{"compound": "one H₂O molecule on a suspended pristine bilayer of hexagonal SiO₂", "system": "at the maximum of the minimum-energy path through the sheet", "method": "r2SCAN+rVV10", "widening of the opening (mean in-plane move of the nearest O atoms away from the guest) [Å]": 0.01, "widening of the opening (mean in-plane move of the nearest Si atoms away from the guest) [Å]": 0.01}
{"compound": "single NO molecule on suspended graphene with a one-ring hexavacancy whose 6 edge carbons are substituted by oxygen", "system": "at the maximum of the minimum-energy path through the sheet", "method": "r2SCAN+rVV10", "widening of the opening (mean in-plane move of the nearest atoms away from the guest) [Å]": 0.01, "largest displacement of an atom of the sheet [Å]": 0.01, "deformation energy of the sheet [eV]": 0.00, "net spin moment [μB]": 1}